First-principles data

compound; space group; case; method; remark; result; measured
Na4Ni2Mn3O10; C2; -; GGA-PBE; -; "ρ_calc 4.37 g cm⁻³; cohesive energy 4.53 eV/atom"; -
mercury cadmium selenide (HgCdSe2); Pna2_1, #33; -; HSE; -; calculated band gap 0.7 eV; -
spinel cobalt orthogermanate; -; -; r²SCAN+U+rVV10; -; "ρ_calc 5.89 g cm⁻³; decomposition energy ΔEd (compound minus competing phases) -15 meV/atom"; -
TlTaCl6; P-31c; -; GGA-PBE; -; "ρ_calc 3.19 g cm⁻³; decomposition energy ΔEd (compound minus competing phases) 5 meV/atom; cohesive energy 3.70 eV/atom"; -
rubidium titanium fluoride (RbTiF4); Imma, #74; -; r²SCAN; -; "largest local moment 0.68 μB; saturation magnetic polarisation Js 0.00 T; energy gain of the FM state over the most stable alternative spin configuration -17 meV per magnetic atom"; -
potassium aluminum sulfide (KAlS2); P2_12_12_1, #19; -; HSEsol; -; calculated band gap 4.8 eV; -
LaAlGe; I41md; -; r²SCAN; -; bulk modulus K 76 GPa; -
intermetallic YIrPtGa2; P4/nmm, #129; -; GGA-PBE; -; bulk modulus K 128 GPa; -
Li3Be2O2F3; P-3m1; -; r²SCAN; -; calculated band gap 8.5 eV; -
La2IrI2; R-3m; -; GGA-PBE; -; E_f -1.2 eV/atom; -
B2P4Ta3W3; Amm2, #38; ISPIN = 1; GGA-PBE; -; "ρ_calc 12.48 g cm⁻³; cohesive energy 6.93 eV/atom; electronic DOS g(EF) 0.32 per eV per atom"; -
rubidium germanium tribromide; P2_12_12_1, #19; -; HSE; -; calculated band gap 3.7 eV; RbGeBr3 (perovskite): band gap = 2.74 eV
Fe2SeS3; P21; -; DD-r²SCANH with spin-orbit coupling; -; calculated band gap 1.2 eV; -
rubidium tantalum sulfide (Rb3TaS4); I-43m, #217; -; r²SCAN; -; net magnetization 0.0 μ_B/atom; -
chalcopyrite BCuSe2; -; -; r²SCANh; -; "calculated smallest direct gap 2.31 eV; ρ_calc 5.72 g cm⁻³; decomposition energy ΔEd (compound minus competing phases) 5 meV/atom"; -
rubidium potassium chromium oxide (RbK2CrO4); I-42m, #121; -; r²SCAN+U; the magnetic order is undecided; "largest local moment 0.77 μB; saturation magnetic polarisation Js 0.00 T; energy gain of the FM state over the most stable alternative spin configuration 0.0 meV per magnetic atom"; -
BaHf(BO3)2; R-3m; -; r²SCANh; -; E_f -3.2 eV/atom; -
strontium magnesium sulfide (SrMgS2); P6_3mc, #186; -; r²SCAN+rVV10; -; net magnetization 0.0 μ_B/atom; -
CoMnO6SrTh; P-1, #2; -; r²SCAN+U; -; E_f -2.8 eV/atom; -
lithium uranium niobium oxide (LiUNbO6); P2_1/c, #14; -; r²SCAN+U; -; V/N 14 Å^3/atom; -
Sr2(SO4)2·H2O; P3121; -; r²SCAN; -; ε∞ (r2SCAN) 2.44; -
LiCrSe2; Fd-3m; -; r²SCAN; -; V/N 18 Å^3/atom; -
cesium cadmium selenide (CsCd2Se3); P4_12_12, #92; -; r²SCAN+rVV10; -; E_f -0.8 eV/atom; -
FeTiTe; F-43m; -; HSE; -; calculated band gap 2.0 eV; -